With r2SCAN, we obtain for an In atom (with a share of the trapped electrons; neighbours O at 2.04, 2.05, 2.23, 2.35 and 2.49 Å; nearest metal Ga at 3.00 Å; 2.1 Å from the defect) at an O vacancy (charge 0; the missing O was bonded to 2 In and 2 Zn; nearest metals Zn at 1.7 Å, In at 1.9 Å, In at 2.1 Å, Zn at 2.6 Å and Zn at 3.2 Å) in amorphous InGaZnO4 (cooled at 270 K/ps) (remark: such values missed their lab check, which had only other elements; a learned potential made the glass) an indium-115 quadrupolar coupling C_Q of -342 MHz and an asymmetry parameter of the nuclear quadrupole interaction of 0.49.